Simulation summary

When an O atom (bonded to 1 In, 1 Ga and 1 Zn; 3.74 Å from the defect) at an O vacancy (charge +2; the missing O was bonded to 2 In, 1 Ga and 1 Zn; nearest metals Zn at 2.2 Å, In at 2.5 Å, In at 2.6 Å, Ga at 3.0 Å and Ga at 3.3 Å) in a-InGaZnO4 at a low density of 5.53 g/cm³ is calculated with LAK on r2SCAN geometries (remark: such values missed their lab check; a learned potential made the glass; includes a lasting rearrangement of the glass), the quadrupole coupling C_Q of ¹⁷O is 5.33 MHz.